DFT results

Crystal & Space group & Case & Theory & Result \\
\hline
CaMg2Ni9 & R-3m & face: (0 0 1), rich: Ca & r2SCAN & surface energy of the lowest termination of (001) at the Ca-rich limit 0.86 J/m²; work function of the lowest termination of (001) at the Ca-rich limit 2.13 eV \\
CaIrGe2 & Immm & face: (0 0 1), rich: Ca & r2SCAN & surface energy of the lowest termination of (001) at the Ca-rich limit 0.73 J/m² \\